Simulation summary

TASK on r²SCAN+rVV10 geometries gives a (001)-oriented SrIrO3/P4mm-PbTiO3/SrIrO3 heterostructure with SrO-terminated electrodes under short-circuit boundary conditions (17 cation-containing layers, TiO2 facing the electrodes, cubic SrIrO3 perovskite strained into registry with the film, atomically abrupt, monodomain) (remark: the same calculation in r2SCAN+rVV10 missed its lab check; carriers spilled into the film in r2SCAN+rVV10, so barriers and fields reflect a pinned band edge, not the interface; includes any change in the interface's bonding) a ΔφBn on switching P from pointing toward the electrode to pointing away from it of 1.66 eV.

HSE06-D3(BJ)//r²SCAN+rVV10 gives the reaction P(SiH3)3(g) → P(SiH3)2* + SiH3* (dissociative adsorption) at two bonded surface atoms (bare Ge and bare Ge) on hydrogen-passivated germanium (110) surface outside the reaction site (1.36 nm² surface cell) (remark: not checked against measurements) an E_ads before reaction (negative = bound) of -1.28 eV and an E_rxn (product vs. separated reactants) of -1.92 eV.

ωB97M-V/SMD//B3LYP-D4 predicts that the aqueous Si(OSiH3)2(OH)-OSiH3 + H2F3⁻ reaction (Si–O cleavage, SiO2 cluster model) (3 additional explicit water molecules, 1 M etchant, associative mechanism) (remark: this method missed its lab check) has a ΔEel(separated reactants → reactant complex) of -37.4 kJ/mol, an E_elec rel. to isolated reactants (TS1, Si-F formation, 2 × H transfer) of -33.2 kJ/mol, an Eel(INT1, adduct) − Eel(separated reactants) of -48.9 kJ/mol, a ΔE(TS2, H transfer) relative to separated reactants of -41.7 kJ/mol, an INT2 (adduct) electronic energy relative to infinitely separated reactants of -40.9 kJ/mol and a third-step (Si–O bond scission) transition-state electronic energy relative to the reactants at infinite separation of -37.6 kJ/mol.

r²SCAN with HSE06 band edges predicts that Si on O's site in HfZrO4 (Cmmm) (on the 4g site with 1 Hf + 2 Zr neighbours at a mean 2.10 Å) (remark: a charge may not be stable; the host's gap may be too narrow; the carriers probably lie mostly on the host's atoms) has a charge-state transition level (−2/−3) referenced to the VBM of 4.55 eV, a charge-state transition level (−2/−3) under the CBM of 0.75 eV, a charge-state transition level (−3/−4) referenced to the VBM of 4.73 eV and a charge-state transition level (−3/−4) under the CBM of 0.57 eV.

transition-state theory on rev-vdW-DF2//r²SCAN+rVV10 gives HfCl4 adsorbed on a full inhibitor layer of pyridine (bound by pyridine → C5H4N* + ½ H2; 4.7 per nm²), less one molecule per cell, on bare W(110) slab (1.48 nm² supercell) (remark: not checked against measurements; the inhibitors move aside, over an unknown barrier; with estimated vibrations) an activation energy for molecular desorption from the Arrhenius equation at 250 °C of 2.32 eV, a base-10 logarithm of the rate constant for desorption of the intact molecule in s⁻¹ at 150 °C of -9.4, a base-10 logarithm of the rate constant for desorption of the intact molecule in s⁻¹ at 250 °C of -4.1 and a base-10 logarithm of the rate constant for desorption of the intact molecule in s⁻¹ at 350 °C of -0.5.

scalar-relativistic r²SCAN gives a pair of neutral Ca and Pt atoms in vacuum (lowest state found, V(r)/(Z_1Z_2e²/4πε_0r)) (remark: not checked against measurements) a φ(r = 0.3 Å) of 0.119, a φ(r = 0.35 Å) of 0.0929, a φ(r = 0.4 Å) of 0.0731, a φ(r = 0.45 Å) of 0.0579, a φ(r = 0.5 Å) of 0.0465 and a φ(r = 0.6 Å) of 0.0311.

r²SCAN+rVV10 gives the reaction C5H9O2* + H2 → tBuCOOH + H* at a full inhibitor layer of pivalic acid (bound by tBuCOOH + OH* → C5H9O2* + H2O; 0.7 per nm²) on SiOCH, modeled as methylated amorphous SiO2 with 2.8 Si-CH3 and 1.4 OH per nm² (1.45 nm² supercell) (remark: one patch of a glass that a learned potential made; the slab may have a lower form) a H–O separation at the saddle point for the bond that forms of 1.34 Å, a H–Si separation at the saddle point for the bond that forms of 1.73 Å, a H-H distance at the transition state, for a bond that the reaction breaks of 0.91 Å, a dTS(O–Si) of the bond cleaved in the reaction of 1.80 Å, a lower bound on the imaginary frequency along the reaction coordinate at the transition state of 707 cm⁻¹ and a zero-point vibrational energy (ZPVE) correction to the transition-state energy vs separated reactants of 0.15 eV.

r²SCAN+rVV10//rev-vdW-DF2 predicts that AlCl* + * → Al* + Cl* on Mo(111), with * a surface site (remark: this method puts whole depositions too far uphill) has a reaction energy for separately adsorbed reactants and products of -0.46 eV.

ωB97M-V//ωB97X-D3(BJ) predicts that the silylation channel of the gas-phase Si(OCH3)4 + SiH4 reaction leading to CH3OSi(OCH3)(SiH3)OCH3 + CH3OH (remark: not checked against measurements) has an activation enthalpy at 298 K relative to the separated reactants on the singlet surface of 254.5 kJ/mol.

DFT (PBEsol) predicts that the band of the twist of CH2 bonded to C and S (mixed with the rock of CH3 bonded to C; the lower in wavenumber of 2 such; one mode per cell) at the reacting site after the step EtSH → SEt* + H* (EtSH dissociates at a bond to H) on Co(0001) (clean) (cell area 0.8 nm²) (remark: such values missed their lab check in r2SCAN+rVV10; the product may have lower forms) has a harmonic frequency of 955 cm⁻¹.

rev-vdW-DF2//r²SCAN+rVV10 predicts that B2H6 adsorbed on Si(111), with one H on each top Si atom (coverage 0.87 per nm², intact) (remark: not checked against measurements) has an E_slab+ads − E_slab − E_ads,free of -0.18 eV.

r²SCAN with HSE06 band edges predicts that a B_{Si} center in sinoite (Si2ON2) (remark: a further charge may be stable; this method missed its lab check) has a highest thermodynamically stable charge state of 0.00 e and a lowest thermodynamically stable charge state of -1 e.